{"compound": "amorphous InGaZnO4 of low density (5.53 g/cm³)", "system": "Ga atom (neighbours O at 1.86, 1.87, 1.90, 1.95 and 2.17 Å; nearest metal In at 3.04 Å; 2.59 Å from the defect) at interstitial H (charge +1; as a hydroxyl; nearest metals Ga at 2.4 Å, Ga at 2.6 Å, Zn at 2.6 Å, Zn at 2.9 Å and Ga at 3.0 Å)", "method": "HSE06 on r2SCAN geometries", "remark": "such values missed their lab check; a learned potential made the glass", "⁷¹Ga quadrupolar coupling constant C_Q [MHz]": 30.0, "electric-field-gradient (EFG) asymmetry η": 0.07}